Simulation summary

Formula & Symmetry & Case & Theory & net spin magnetic moment per cell [μB] & Highest spin magnetic moment among all atomic sites [μB] \\
\hline
monoclinic indium vanadate & C2/m, No. 12 & Hf$_\text{In}$ (site 2 of 2), on 1 of 4 sublattice sites & LDA & 0.999 & 0.340 \\